Task: estimate the a fit to the RPA's screening (on r²SCAN's bands) result for CdAgLaAs2 (P3m1, no. 156).
Answer: reciprocal screening length 1.27 Å⁻¹

Task: estimate the a fit to the RPA's screening (on r²SCAN's bands) result for Zn2P2Se6 (zinc phosphorus triselenide) (C2/m, no. 12).
Answer: reciprocal screening length 1.23 Å⁻¹

Q: What does a fit to the RPA's screening (on r²SCAN's bands) give for CaHSeI (Ima2, no. 46)?
A: The reciprocal screening length is 1.17 Å⁻¹.

Q: What does a fit to the RPA's screening (on r²SCAN's bands) give for Ti3Ba4GeO12 (R3m, no. 160)?
A: The reciprocal screening length is 1.44 Å⁻¹.